oxidative addition of CH₄ to Ir(C₂H₄)(acac) in the gas phase, giving IrH(C₂H₄)(acac)(CH₃), acac: acetylacetonate
functional: ωB97X-D3(BJ)
relative entropy ΔS of the singlet TS in step 2 of 2 at 298 K and 1 bar (separated reactants as zero): -144.5 J/(mol K)
zero-point energy contribution to the transition-state enthalpy relative to the separated reactants (singlet pathway, step 2 of 2): 1.8 kJ/mol